a-Si0.58K0.3Ba0.06Ge0.06O1.49 by r2SCAN+rVV10 (remark: a learned potential made the glass) => density 2.702 g/cm^3, modulus of elasticity in tension 42.3 GPa, mean cationic coordination number ⟨CN⟩ 5.01, average distance between bonded atoms 2.222 Å, formation energy per atom (E_form) -2.78 eV atom⁻¹
a-Si0.72P0.28O2.14 by r2SCAN+rVV10 (remark: a learned potential made the glass) => density 2.353 g/cm^3, modulus of elasticity in tension 60.8 GPa, mean cationic coordination number ⟨CN⟩ 4.04, average distance between bonded atoms 1.602 Å, formation energy per atom (E_form) -2.74 eV atom⁻¹